Computed values

[rSCAN] Hg6STe5 [P3m1]: optical reflectivity at a wavelength of 589 nm = 33.37 %, 589 nm refractive index = 3.489, extinction coefficient k at 589 nm = 0.890, 193 nm refractive index = 1.501, extinction coefficient k at 193 nm = 1.954
[PBEsol] CaCu3O4 [Pm-3n]: optical reflectivity at a wavelength of 589 nm = 22.96 %, 589 nm refractive index = 1.590, extinction coefficient k at 589 nm = 1.244, 193 nm refractive index = 1.508, extinction coefficient k at 193 nm = 1.035
[PBEsol] In2AuAgTe4 [I-42m, no. 121]: optical reflectivity at a wavelength of 589 nm = 32.49 %, 589 nm refractive index = 3.264, extinction coefficient k at 589 nm = 1.076, 193 nm refractive index = 1.103, extinction coefficient k at 193 nm = 1.988
[LAK] ordered TiP0.5Sb0.5 [P63/mmc, no. 194], uniaxial strain ε = +2% along [11-20]: optical reflectivity at a wavelength of 589 nm = 42.88 %, 589 nm refractive index = 3.326, extinction coefficient k at 589 nm = 2.139, 193 nm refractive index = 1.688, extinction coefficient k at 193 nm = 2.331
[MS-B86bl] MoNb3C2N2 [P3m1, no. 156]: optical reflectivity at a wavelength of 589 nm = 48.42 %, 589 nm refractive index = 4.278, extinction coefficient k at 589 nm = 2.306, 193 nm refractive index = 2.246, extinction coefficient k at 193 nm = 2.347
[mBEEF] Cr3V5 [P4/mmm, no. 123]: optical reflectivity at a wavelength of 589 nm = 58.96 %, 589 nm refractive index = 3.858, extinction coefficient k at 589 nm = 3.742, 193 nm refractive index = 0.574, extinction coefficient k at 193 nm = 2.423
[r2SCAN] 4H-germanium, applied [11-20]–[1-100] shear of +4.5% (remark: doubtful: the k-mesh, or the interpolation on it, may be too coarse): optical reflectivity at a wavelength of 589 nm = 45.72 %, 589 nm refractive index = 4.841; vs measured: unstrained Ge (Fd-3m): refractive index 4 (rounded)
[PBEsol] V4GaPb [P4/mmm]: optical reflectivity at a wavelength of 589 nm = 50.90 %, 589 nm refractive index = 4.109, 193 nm refractive index = 1.463, extinction coefficient k at 193 nm = 2.495
[r2SCAN] ordered W0.75Mo0.25O3 [I4mm, no. 107] (remark: doubtful: two programs disagree under PBEsol): optical reflectivity at a wavelength of 589 nm = 24.46 %, 589 nm refractive index = 2.876, extinction coefficient k at 193 nm = 0.920
[r²SCAN+rVV10] tungsten dioxide [Pbcn, no. 60]: optical reflectivity at a wavelength of 589 nm = 25.25 %, 589 nm refractive index = 2.442, extinction coefficient k at 589 nm = 1.104, 193 nm refractive index = 1.789, extinction coefficient k at 193 nm = 1.161
[SOGGA] Ta4FeP [P4/mcc], -2.4% biaxial strain in the (001) plane: optical reflectivity at a wavelength of 589 nm = 55.19 %, 589 nm refractive index = 4.335, extinction coefficient k at 589 nm = 3.200, 193 nm refractive index = 2.044, extinction coefficient k at 193 nm = 2.449
[r2SCAN] AuPdNiGa [Pmmm]: optical reflectivity at a wavelength of 589 nm = 63.30 %, 589 nm refractive index = 2.977, extinction coefficient k at 589 nm = 4.078, extinction coefficient k at 193 nm = 1.842